compound	space group	method	calculated minimum direct band gap [eV]	calculated band gap with SOC [eV]	calculated E_g^dir (with SOC) [eV]
K5AuSb2	R-3m	HSE06	1.78	1.40	1.61